Calculated properties

Br replacing Se in a sheet of Sn₂Te₂Se (on 1 of 7 sublattice sites) was studied in HSE06, where its substitution energy equals -0.26 eV.
Within PBEsol, Gd replacing In in 3R-CuInO₂ (on 1 of 7 sublattice sites) is found to have a substitution energy of -4.38 eV.
Within PBEsol, Au replacing Zn (site 3 of 3) in Sr₄PdZn₃ in Pmm2, #25 (on 1 of 12 sublattice sites) is found to have a substitution energy of -1.20 eV.
Ca substituting for Sr in SrP4 in P-1 (1 in 6) was studied in PET-MAD-S 1.6 (machine-learned potential), where its substitution energy equals 0.06 eV.
Within r2SCAN, N substituting for O in SrLa2AlO in P2/m (1 in 6) is found to have a substitution energy of 2.80 eV.
Au substituting for Pt in L12 Fe3Pt in Pm-3m (1 in 8) was studied in r2SCAN, where its substitution energy equals 0.99 eV.
Within r2SCAN+rVV10, Sn substituting for Cu in Cu2ZnSiS4 in Pmn21 (1 in 8) (remark: doubtful: it includes the strain energy of another functional's geometry) is found to have a substitution energy of 3.01 eV.
Rh replacing Ir in CrIr in P-6m2, #187 (on 1 of 18 sublattice sites) was studied in PBEsol, where its substitution energy equals 0.22 eV.
As replacing Sn (8-fold site) in Y₂Sc₄Sn₃O₂ in I4/mmm, #139 (on 1 of 9 sublattice sites) was studied in MACE-MPA-0 (machine-learned potential), where its substitution energy equals -1.20 eV.
Zr replacing In (6-fold site) in Pt₂In₃ in P-3m1, #164 (on 1 of 18 sublattice sites) was studied in r2SCAN (remark: doubtful), where its substitution energy equals -0.74 eV.
Within LDA, Hg replacing Ga in WZ GaAs (on 1 of 18 sublattice sites) (remark: doubtful: it includes the strain energy of another functional's geometry) is found to have a substitution energy of 1.45 eV.
Bi replacing Mo in W₂TiMoTe₈ in P1, #1 (on 1 of 4 sublattice sites) was studied in PET-OMAD-S (machine-learned potential) (remark: doubtful: it includes the strain energy of another functional's geometry), where its substitution energy equals 2.09 eV.
Ta substituting for Y in Y2NbIr3 in P63/mmc (1 in 12) was studied in r2SCAN (remark: doubtful: it includes the strain energy of another functional's geometry), where its substitution energy equals 1.81 eV.
Within r2SCAN+D3(BJ)+SOC, Si replacing C in Ti₃PtC₂ in P6₃/mmc, #194 (on 1 of 16 sublattice sites) (remark: doubtful: it includes the strain energy of another functional's geometry) is found to have a substitution energy of 4.00 eV.
Fe replacing Ni in PtNiCu₂ in I4/mmm, #139 (on 1 of 8 sublattice sites) was studied in r2SCAN (remark: doubtful: the cells may be in different spin or electronic states, so their differences needn't come from the stated change), where its substitution energy equals -0.43 eV.
Cd replacing Al in GaAl₂C in P6₃/mmc, #194 (on 1 of 36 sublattice sites) was studied in HSE06, where its substitution energy equals 2.65 eV.